## CH₃CH₂C(O)CHCCC(a) → CH₃CHC(O)CHCCC(a) + H(a) on the Ir(211) facet
rev-vdW-DF2 results
carbon-hydrogen distance in the activated complex (bond being broken): 1.30 angstrom
TS imaginary mode frequency with a frozen slab (absolute value): 71 cm⁻¹
net charge on the adsorbate at the saddle point (Bader partitioning): -0.85 e
ΔZPE‡ (forward): -0.16 eV

## cyclo[CH₂CH₂CH₂CH₂CH]* → cyclo[CH₂CH₂CH₂CHCH]* + H* on the Si-terminated (111) surface of NiSi₂
rev-vdW-DF2 results
carbon-hydrogen distance in the activated complex (bond being broken): 1.98 angstrom
TS imaginary mode frequency with a frozen slab (absolute value): 420 cm⁻¹
net charge on the adsorbate at the saddle point (Bader partitioning): -0.67 e
ΔZPE‡ (forward): -0.19 eV

## the reaction CH3NCH* → CH3NC* + H* on Co/Si-terminated CoSi(100)
rev-vdW-DF2 results
carbon-hydrogen distance in the activated complex (bond being broken): 1.50 angstrom
TS imaginary mode frequency with a frozen slab (absolute value): 510 cm⁻¹
net charge on the adsorbate at the saddle point (Bader partitioning): -0.12 e
ΔZPE‡ (forward): -0.16 eV

## dissociation of adsorbed CH₃NH₂ into adsorbed CH₂NH₂ and H on the N/Ti-terminated TiN(100) surface
rev-vdW-DF2 results
carbon-hydrogen distance in the activated complex (bond being broken): 1.57 angstrom
TS imaginary mode frequency with a frozen slab (absolute value): 539 cm⁻¹
net charge on the adsorbate at the saddle point (Bader partitioning): -0.10 e
ΔZPE‡ (forward): -0.15 eV

## formation of Ru(CH₃C(CH₂)CH₃)F₄* and H* from Ru(CH₃CH(CH₂)CH₃)F₄* on the Al-terminated (100) facet of RuAl
rev-vdW-DF2 results
carbon-hydrogen distance in the activated complex (bond being broken): 1.71 angstrom
TS imaginary mode frequency with a frozen slab (absolute value): 945 cm⁻¹
net charge on the adsorbate at the saddle point (Bader partitioning): -3.14 e
ΔZPE‡ (forward): -0.21 eV

## CH₃CHCH₂(a) → CH₂CHCH₂(a) + H(a) on the Cu(111) facet
rev-vdW-DF2 results
carbon-hydrogen distance in the activated complex (bond being broken): 1.61 angstrom
TS imaginary mode frequency with a frozen slab (absolute value): 1013 cm⁻¹
net charge on the adsorbate at the saddle point (Bader partitioning): -0.22 e
ΔZPE‡ (forward): -0.18 eV

## the reaction Ta(N(CH3)2)2* → Ta(CH3NCH2)(N(CH3)2)* + H* on Si-terminated TaSi2(10-12)
rev-vdW-DF2 results
remark: the barrier may be too low, as DFT didn't follow the whole path
carbon-hydrogen distance in the activated complex (bond being broken): 1.84 angstrom
TS imaginary mode frequency with a frozen slab (absolute value): 800 cm⁻¹
net charge on the adsorbate at the saddle point (Bader partitioning): 0.03 e
ΔZPE‡ (forward): -0.15 eV

## CH₃N(C)CH₃* + O* → CH₃N(C)CH₂* + OH* on W(110)
rev-vdW-DF2 results
carbon-hydrogen distance in the activated complex (bond being broken): 1.50 angstrom
r(H···O) of the newly forming bond in the transition structure: 1.20 angstrom
TS imaginary mode frequency with a frozen slab (absolute value): 1186 cm⁻¹
net charge on the adsorbate at the saddle point (Bader partitioning): -1.96 e
ΔZPE‡ (forward): -0.13 eV